First-principles data

1. CuC₃N₇H₂ [P2₁/c]: r2SCAN+rVV10 formation energy from the elements 0.14 eV per atom
2. PdSbO₄ [I4₁md]: r2SCAN formation energy from the elements -1.05 eV per atom
3. HfY₃N₄ [Cmmm]: r2SCAN formation energy from the elements -1.97 eV per atom
4. Ag2InGaS4 [I-4]: r2SCAN+rVV10 formation energy from the elements -0.59 eV per atom
5. 6H-Ta₂Ba₄O₉ [P6₃/m]: r2SCAN formation energy from the elements -3.23 eV per atom
6. Nd3HoO6 [R-3]: r2SCAN formation energy from the elements -3.71 eV per atom
7. HgSrSiSe₄ [Ama2]: r2SCAN+rVV10 formation energy from the elements -1.00 eV per atom
8. RuBa₃O₆ [P2₁/c]: r2SCAN formation energy from the elements -2.26 eV per atom
9. AgGdGe [P-62m]: r2SCAN formation energy from the elements -0.67 eV per atom
10. Ba2Ni2Ga [R-3m]: optB86b-vdW formation energy from the elements -0.27 eV per atom
11. Nb3SeS3 [P63/m]: r2SCAN+rVV10 formation energy from the elements -1.21 eV per atom
12. RhCd8Sn7Sb8As8 [P1]: r2SCAN+rVV10 formation energy from the elements -0.08 eV per atom
13. GaScO₃ [P6₃cm]: r2SCAN formation energy from the elements -2.97 eV per atom
14. AgK [R-3m]: r2SCAN+rVV10 formation energy from the elements 0.10 eV per atom
15. WThGe₂ [Pnma]: r2SCAN+rVV10 formation energy from the elements -0.33 eV per atom
16. BaZn2O3 [Pna21]: r2SCAN formation energy from the elements -2.05 eV per atom
17. Ru₂CaBa₃O₉ [P6₃/mmc]: r2SCAN formation energy from the elements -2.38 eV per atom
18. CaPt₇S₈O₃₂ [P-1]: HSE06 formation energy from the elements -1.11 eV per atom
19. Pd₆La₂B [Fm-3m]: r2SCAN formation energy from the elements -0.75 eV per atom
20. ilmenite TiCdO₃: r2SCAN formation energy from the elements -2.56 eV per atom; vs observed: formation enthalpy = -1186.6 kJ/mol (hexagonal, 298 K)
21. TaZrP [Pnma]: r2SCAN formation energy from the elements -1.13 eV per atom
22. Mo₂Pr₃N₆ [Immm], NSP calculation: r2SCAN formation energy from the elements -1.17 eV per atom
23. Ag₈Ge₃SiSe₄S₈ [Cm]: r2SCANh formation energy from the elements -0.34 eV per atom
24. SnLiP [P6₃mc]: r2SCAN+rVV10 formation energy from the elements -0.32 eV per atom
25. Zn₁₆Hg₇Mg₈GeS₃₂ [P-42m]: r2SCANh formation energy from the elements -0.96 eV per atom
26. NiYC₂ [Amm2]: r2SCAN formation energy from the elements -0.44 eV per atom
27. Rh₄ScSi₂ [Pnma]: r2SCAN formation energy from the elements -1.03 eV per atom
28. Lu₂Ge₂O₇ [C2/m]: r2SCAN formation energy from the elements -2.81 eV per atom
29. TaMo3B2C2 [Amm2]: r2SCAN formation energy from the elements -0.47 eV per atom
30. NbZrCrTe₄ [Cm]: r2SCAN formation energy from the elements -0.62 eV per atom
31. Al4V2O9 [P-3c1]: r2SCAN+U formation energy from the elements -3.07 eV per atom
32. κ-Ga2O3 [Pna21]: r2SCAN formation energy from the elements -2.07 eV per atom; vs observed: Ga2O3 (β, monoclinic, C2/m): formation enthalpy = -1089.1 kJ/mol